Calculated properties

Crystal & Symmetry & Case & Theory & Remark & Result \\
\hline
CeSb(110) slab & Fm-3m & 11.1 Å film & PET-OMat-S (machine-learned potential) & - & E_surf 0.7 J/m2 \\
NbSn4S8Se2 & P-3m1 & substitutional Pb impurity at the Sn site (next to 3 S and 3 Se), 1 in 16 & r²SCAN+rVV10 & - & electronic DOS in a window of about ±0.4 eV centered on the Fermi energy 0.179 states/eV per atom \\
ordered Ta8Al0.5Ga0.5 & C2/m & - & PBEsol & - & electronic DOS in a window of about ±0.4 eV centered on the Fermi energy 0.949 states/eV per atom; formation energy referenced to the I4/mmm phases of Ta8Al and Ta8Ga 0.793 meV/atom \\
Pd4CuNiIn6 & I4/mmm & - & HSE06 & - & electronic DOS in a window of about ±0.4 eV centered on the Fermi energy 0.229 states/eV per atom; highest zone-center phonon frequency of the computed cell 168.9 cm-1; formation energy referenced to the P4/mmm phases of Pd2CuIn3 and Pd2NiIn3 -0.345 meV/atom \\
BaSrLaFeO6 & F-43m & - & PBEsol & not the ground state; doubtful: the cell and its end members may not have kept one structure & formation energy referenced to the Fm-3m phases of Ba2LaFeO6 and Sr2LaFeO6 1.580 meV/atom \\
IrPd7 & Fm-3m & neutral missing Ir atom, 32-atom cell, Ir-rich & MS-B86bl & - & ΔE_f 1.2 eV \\
ZnB4O7 & Cmcm & Ge substituting for B (site 1 of 2), 1 in 16 & BLYP+D3 & - & M_tot per cell 1 μ_B; largest single-site spin moment (m_max) 0.404 μ_B \\
monoclinic InNbO4(010) slab & - & 11.6 Å film & PBEsol & - & E_vac − E_VBM 7.0 eV \\